Q: What does r2SCAN give for Ga substituting for Zn (site 2 of 4) in CdHg3Zn4S8 (P3m1) (1 in 12)?
A: The lattice constant a is 3.988 angstrom, the lattice parameter c is 26.50 angstrom, the mean dopant–neighbour distance over the 4 closest atoms is 2.373 angstrom and the relative change in mean atomic volume is 1.128 %.

Task: estimate the HSEsol result for a (001) slab of monoclinic nickel tungsten oxide (NiWO4) (No. 14) (10.0 Å thick layer).
Answer: maximum local spin moment 1.716 Bohr magnetons

Task: estimate the HSE06 result for monoclinic lithium indium double tungstate (LiInW2O8) (No. 15).
Answer: calculated largest energy gap near the Fermi level 4.732 eV and calculated occupied-unoccupied gap 4.732 eV

Q: What does r2SCAN give for the (010) surface of Pd2PtGe2 (Cmc21) (13.6 Å film)?
A: The mean nearest-neighbour distance is 2.470 angstrom, the vertical distance between the film's topmost and bottommost nuclei is 12.80 angstrom and the shortest interatomic contact is 2.408 angstrom.

Task: estimate the HSE06 result for Cl substituting for S (next to 2 Hf and 1 Zr) in a sheet of HfZrTiS6 (3.33% Cl).
Answer: calculated occupied-unoccupied gap 1.145 eV, total spin magnetic moment of the cell 1 Bohr magnetons and maximum local spin moment 0.725 Bohr magnetons

Q: What does PBEsol give for a (100) slab of tetragonal MoRh2Cu (No. 139) (3.8 Å thick layer)?
A: The density of electronic states g(E) within roughly 0.2 eV on either side of the Fermi level is 1.417 states/eV per atom.

Task: estimate the PET-MAD-S 1.6 (machine-learned potential) result for Li3Lu3SeS5 (Cm).
Answer: bulk modulus B 53 GPa

Task: estimate the LDA result for Sc replacing Ca in rock-salt burnt lime (No. 225) (1/16 substitution) (remark: doubtful: it includes the strain energy of another functional's geometry).
Answer: energy of substitution 0.37 eV